First-principles data

Compound & Symmetry & System & Functional & Remark & Surface formation energy [J m-2] \\
\hline
CuLaCaTe$_{3}$ & P2$_{1}$/m, monoclinic & (010) face, 8.6 Å film & HSEsol & doubtful: it includes the strain energy of another functional's geometry & 0.59 \\
TiCu2 & Cmcm & (100) surface, 15.7 Å film & HSE06 & doubtful: it includes the strain energy of another functional's geometry & 2.28 \\
SnIn$_{2}$S & I$\bar{4}$2d, tetragonal & (110) face, 8.8 Å film & r2SCAN & - & 0.41 \\
V10Mo & C2/m & (100) surface, 5.3 Å film & r²SCAN+D3(BJ)-ATM & - & 3.30 \\